Simulation summary

Within r2SCAN+rVV10, the barium lead tin fluoride BaPbSnF₆ (Cmcm) is found to have a density of 5.77 g/cm3, an energy relative to competing phases of 66 meV/atom and a cohesive energy Ec of 4.62 eV/atom.

the gold niobium telluride Au₃NbTe₄ (P4̄3m) was studied in r2SCAN+rVV10, where its density equals 8.29 g/cm3, its energy relative to competing phases equals -2 meV/atom and its cohesive energy Ec equals 3.77 eV/atom.

Within r2SCAN, BaO₆PtSe₂ (C2/m) is found to have a density of 5.65 g/cm3, an energy relative to competing phases of 24 meV/atom and a cohesive energy Ec of 4.34 eV/atom.

neptunium trioxide (P4/mmm) was studied in r2SCAN, where its density equals 2.34 g/cm3 and its cohesive energy Ec equals 5.94 eV/atom.

FHfN (Fmmm) was studied in r2SCAN, where its density equals 8.77 g/cm3, its energy relative to competing phases equals -52 meV/atom and its cohesive energy Ec equals 6.85 eV/atom.

Within PBE, LuPt intermetallic (Cmcm) is found to have a density of 14.46 g/cm3, an energy relative to competing phases of 12 meV/atom, a cohesive energy Ec of 6.11 eV/atom and an electronic DOS g(EF) of 0.67 per eV per atom.

Within r2SCAN, LiReN2 (P63/mmc) is found to have a density of 10.04 g/cm3, an energy relative to competing phases of -237 meV/atom and a cohesive energy Ec of 5.34 eV/atom.

Within r2SCAN, BaNd2CuO5 (P4/mbm) is found to have a density of 7.19 g/cm3 and an energy relative to competing phases of -25 meV/atom.

the potassium sodium thorium phosphide KNaThP₂ (P3̄m1) was studied in r2SCAN+rVV10, where its density equals 4.28 g/cm3 and its cohesive energy Ec equals 4.04 eV/atom.

Within r2SCAN, the zirconium tungsten boride Zr₂WB₆ (P6/mmm) is found to have a density of 8.19 g/cm3, an energy relative to competing phases of 99 meV/atom, a cohesive energy Ec of 7.01 eV/atom and an electronic DOS g(EF) of 0.26 per eV per atom.

Within r2SCAN, Cu₁₀HSb₂Y₂ (P4̄m2) is found to have a density of 7.90 g/cm3, a cohesive energy Ec of 3.91 eV/atom and an electronic DOS g(EF) of 0.247 per eV per atom.

As₂HK₂Ti₂ (I4/mmm) was studied in r2SCAN+rVV10, where its density equals 3.76 g/cm3, its energy relative to competing phases equals 15 meV/atom, its cohesive energy Ec equals 3.62 eV/atom and its electronic DOS g(EF) equals 0.31 per eV per atom.